{"formula": "ordered Hf₀.₅Zr₀.₅O₂", "sg": "#14", "xc": "PBEsol", "relative energy vs. the P4̄m2 polymorph [meV per atom]": 29.40}